Computed values

- BaPdGe2 (R-3m, #166), (11-20) surface, thickness t = 6.4 Å: HSE03+SOC calculated band gap 0.0 eV
- YMoN3 (P21/m): GGA-PBEsol calculated band gap 1.2 eV
- YAgSe2 (P-3m1, #164), (10-10) surface, thickness t = 13.9 Å: r2SCAN+D3(BJ)-ATM calculated band gap 1.3 eV
- KNaTaNbO6 (Pmmm): HSE calculated band gap 3.2 eV
- RuCu4Ni4 (I4/mmm, #139): HSE calculated band gap 0.0 eV
- Ni5Ge (Cmmm, #65), (0 1 0) surface, thickness t = 5.2 Å: GGA-PBEsol calculated band gap 0.0 eV
- SnPtO4 (Cmmm, #65), (1 0 0) surface, thickness t = 13.1 Å: rSCAN (remark: doubtful: the gap is so narrow that the bands may be crossed or inverted) calculated band gap 0.1 eV
- SrPbSTe (R3m, #160): HSE calculated band gap 2.3 eV